Computed values

crystal; symmetry; case; method; remark; result
reaction Sc(Me-amd)Cp2(g) + 3 AlH3(N(CH3)3)(g) → Al3Sc(s) + 12/5 CpH(g) + 3 N(CH3)3(g) + 2 HCN(g) + 29/5 H2(g); -; Me-amd: N,N'-dimethylacetamidinate; RPBE//rev-vdW-DF2; this method missed its lab check, putting depositions too far uphill; "ΔE_rxn (electronic) 4.54 eV; Gibbs free energy of reaction at 200 °C and 1 bar partial pressure of each gas -1.95 eV; Gibbs free energy of reaction at 300 °C and 1 bar partial pressure of each gas -3.14 eV; Gibbs free energy of reaction at 400 °C and 1 bar partial pressure of each gas -4.34 eV"
Co + La system (two neutral atoms in free space); -; sign convention: + for a positive La end, state: lowest found; scalar-relativistic r2SCAN; -; "net electric dipole at a pair distance of 0.7 Å 2.72 D; net electric dipole at a pair distance of 0.8 Å 0.41 D; net electric dipole at a pair distance of 0.9 Å 1.31 D; net electric dipole at a pair distance of 1 Å 2.82 D; net electric dipole at a pair distance of 1.1 Å 3.78 D; net electric dipole at a pair distance of 1.2 Å 4.13 D"
elementary step CHCCCHCHC* + * → CCHCHC* + CHC* on Ir(211); -; -; r2SCAN+rVV10//rev-vdW-DF2; not checked against measurements; reaction energy E_rxn, non-interacting separate adsorbates -0.60 eV
methylated amorphous SiO2 (a model of SiOCH), with 2.8 Si-CH3 and 1.4 OH per nm²; -; "reaction O-H* + Ru(EtCp)2 → O-Ru(EtCp)* + EtCpH (Ru(EtCp)2 = bis(ethylcyclopentadienyl)ruthenium) at a full inhibitor layer of (dimethylamino)trimethylsilane (bound by SiMe3(NMe2) + H* → SiC3H9* + C2H7N; 0.7 per nm²), 1.45 nm² cell"; r2SCAN+rVV10; "one patch of a glass that a learned potential made; the slab may have a lower form"; "partial charge of the reacting O atom at the transition state from Bader analysis -1.44 e; partial charge of the reacting H atom at the transition state from Bader analysis 0.42 e; partial charge of the reacting Ru atom at the transition state from Bader analysis 0.81 e; partial charge of the reacting C atom at the transition state from Bader analysis -0.18 e"
vacuum-separated ZrO2 (-111) slab containing 5 cation layers and constructed from the monoclinic structure (space group P21/c); -; 44 Å² surface cell, 1 H2O added to each of the top and bottom faces; one-shot HSE06 on r2SCAN+rVV10 orbitals and geometries; not checked against measurements; relative energy ΔE taking the bulk m-phase (P21/c) and isolated H2O at 0 K as zero 172.0 meV per cation
Σ9 (111)/(-1-15)[1-10] asymmetric tilt grain boundary in bcc Ta; -; -; DFT-PBEsol; "not checked against measurements; may depend on the cell's size"; work of separation per unit area 4.50 J m-2
wurtzite AlN; P63mc; Ni on Al's site, neutral, 3 unpaired electrons; r2SCAN + T-matrix; "not checked against measurements; leaves out scattering by the defect's spin or reorientation"; resonant frequency of phonon–defect scattering 5.5 THz
gas-phase dissociative electron attachment e⁻ + Sb(iPr)Cl2 → SbCl2 + iPr⁻; -; -; r2SCAN-D4//ωB97X-D3(BJ); not checked against measurements; 0 K thermochemical threshold energy 2.45 eV
gaseous SiMe3(NiPr2); -; -; PBE0-D3(BJ); -; "d(Si-C), centre to ligand 1.877 Å; d(Si-N), centre to ligand 1.735 Å; q_IAO of the central Si 1.26 e; atoms-in-molecules (AIM) charge of the central Si atom 2.93 e"
Ru (0001), bare; -; "tetrakis(dimethylamido)titanium adsorbed on a full inhibitor layer of (dimethylamino)trimethylsilane (bound by SiMe3(NMe2) → SiC5H14N* + ½ H2; 1.9 per nm²), supercell area of 1.57 nm²"; r2SCAN+rVV10; -; "minimum molecule–inhibitor H–H distance 2.19 Å; precursor Ti height relative to the top of the undisturbed layer (highest heavy atom) 2.7 Å; sum of the Bader net atomic charges over the adsorbed molecule 0.01 e"
stepped silicon (001)-(2×1) surface, nonrebonded SB edge structure, all other surface sites capped by H; -; "reaction SiH2Cl* + H* → SiH2* + HCl(g) (elimination from an adsorbed fragment; the group's Cl leaves with the other site's H) at two neighbouring atoms of a step's edge (Si-SiH2Cl and Si-H), surface supercell of 4.73 nm²"; r2SCAN+rVV10; -; ZPE correction to the barrier -0.09 eV
corundum (aluminum oxide); -; point defect In_Al, defect charge q = 0, orientation-averaged; PBEsol (partly with r2SCAN force constants) + T-matrix and Boltzmann transport; the same calculation in r2SCAN missed its lab check; "lattice thermal conductivity (LTC) with 1 × 10^17 defects/cm^3 at T = 300 K 36.4 W/m-K; lattice thermal conductivity (LTC) with 1 × 10^18 defects/cm^3 at T = 300 K 36.2 W/m-K; κ_ph (T = 300 K, n_def = 1 × 10¹⁹ cm⁻³) 34.6 W/m-K; lattice thermal conductivity at 300 K for a defect concentration of 1 × 10²⁰ cm⁻³ 27.2 W/m-K; 300 K lattice thermal conductivity at a defect density of 1E21 cm-3 13.8 W/m-K"
β-gallium(III) oxide; -; point defect N_O, neutral defect with 1 unpaired electron on the three-coordinate oxygen site (two bonds to tetrahedral gallium), at 1×10²⁰ cm⁻³, orientationally averaged; HSE06 (partly with r2SCAN force constants) + T-matrix and Boltzmann transport; "the same calculation in r2SCAN missed its lab check; leaves out scattering by the defect's spin or reorientation"; "lattice thermal conductivity κ_L at 300 K in the mass-only approximation for defect scattering 16.2 W/m-K; LTC at 300 K with the defect modelled solely by changes in interatomic force constants 16.0 W/m-K"
AlH on W(110); -; -; rev-vdW-DF2; -; "Bader net charge Q_ads 0.25 e; work function shift on adsorption at 1 adsorbate per 1.14 nm² -0.29 eV; highest harmonic vibrational frequency of the adsorbate 1343 1/cm"
HfO2/SiO2 on Si(110); -; "O atom (bonded to 1 Si at 1.59 Å and 2 Hf at 2.13 to 2.47 Å; 1.0 Å into the amorphous SiO2 from the SiO2/HfO2 interface nearest the channel's upper face) in a stack"; HSE06 ΔSCF; "atoms' shifts narrowly missed their lab check; one small model of the interface"; O 1s XPS chemical shift referenced to the mean line in the interior of the amorphous SiO2 above the channel -0.84 eV
TiN(111) + 1 ML O (next-layer N sites) + 1/3 ML H (on O); -; isopropoxodimethylaluminium adsorbed, supercell area of 0.93 nm²; rev-vdW-DF2//r2SCAN+rVV10; not checked against measurements; E_ads of the molecule (negative = bound) -0.62 eV